Computed values

| formula | symmetry | method | result |
|---|---|---|---|
| BaLaZnRuO6 | P1 | r2SCAN | EFG Vzz (Ba) -6.37 ×10²¹ V/m²; (Vxx − Vyy)/Vzz at the Ba site 0.24; absolute value of eQV_zz/h at the barium nucleus 36.4 MHz; highest pure quadrupole resonance frequency of barium 18.4 MHz; EFG Vzz (La) -9.65 ×10²¹ V/m²; (Vxx − Vyy)/Vzz at the La site 0.16 |
| FrAuUTe3 | Cmcm | r²SCAN+rVV10 | energy separation to the next valence band of the same spin 0.00 eV |
| Rb2PbSeS | P2_1/m | r²SCAN+rVV10 | occupied Se 4p band centre relative to the VBM -1.47 eV; 3p orbital population per S atom (occupied states) 5.1; occupied S 3p band centre relative to the VBM -1.38 eV |
| Sr6YCr(BO3)6 | R-3 | r²SCAN+U | 2p orbital population per O atom (occupied states) 5.1; occupied O 2p band centre relative to the VBM -2.83 eV |
| KGaCl3 | P2_1/c | r²SCAN+rVV10 | mean atomic volume 28.6 Å³/atom |
| rubidium iron tetrafluoride (RbFeF4) | P4/mbm | r²SCAN+U | 4p orbital population per Rb atom (occupied states) 6.0; occupied Rb 4p band centre relative to the VBM -7.72 eV; 3d orbital population per Fe atom (occupied states) 5.5; occupied Fe 3d band centre relative to the VBM -5.15 eV; 2p orbital population per F atom (occupied states) 5.7; occupied F 2p band centre relative to the VBM -2.25 eV |
| Sc3Ru3Ge2P | P-62m | r2SCAN | reflectivity (450 nm) 46 %; reflectivity (550 nm) 47 %; reflectivity (633 nm) 50 %; reflectivity (650 nm) 50 % |
| In2SnBi3 | P2_1/m | r²SCAN+rVV10 | CIE L* 93; color coordinate a* 0.00; CIELAB b* 0.00; C* (CIELAB color) 0.00 |
| La2IrZn3Ga4 | P-4m2 | r2SCAN | bandwidth of hyperbolic dispersion 0.00 eV; mean imaginary dielectric constant ε₂ due to interband transitions at wavelengths of 800 to 2500 nm 34 |
| LaNiPdSb2 | P4/nmm | r2SCAN | DOS(EF) 0.34 per eV per atom |
| AgIn(SO4)2 | C2/m | r²SCAN + SOC | valence-band spin splitting 0.00 meV; spin-splitting parameter α of the valence band 0.00 eV Å; conduction band spin-splitting energy 0.00 meV; spin-splitting coefficient α for conduction electrons 0.00 eV Å |
| GaGeCl | Cmcm | r²SCAN+rVV10 | avg. Bader charge (Ga) 0.81 e; avg. Bader charge (Ge) -0.20 e; avg. Bader charge (Cl) -0.61 e |
| Cu5ZnIn2 | P4/mmm | r2SCAN | Cu–Cu nearest-neighbor distance 2.63 Å; Cu–In nearest-neighbor distance 2.63 Å; Cu–Zn nearest-neighbor distance 2.65 Å |
| SrIr6Ge3Si | P-6m2 | r2SCAN | mean atomic volume 15.7 Å³/atom |
| SmGG garnet | - | r2SCAN | EFG Vzz (O) 6.51 ×10²¹ V/m²; (Vxx − Vyy)/Vzz at the O site 0.61; absolute value of eQV_zz/h at the oxygen nucleus 4.03 MHz; highest pure quadrupole resonance frequency of oxygen 1.14 MHz |
| Rb2KGaSb2 | Ibam | r²SCAN + SOC | valence-band spin splitting 0.00 meV; spin-splitting parameter α of the valence band 0.00 eV Å; conduction band spin-splitting energy 0.00 meV; spin-splitting coefficient α for conduction electrons 0.00 eV Å |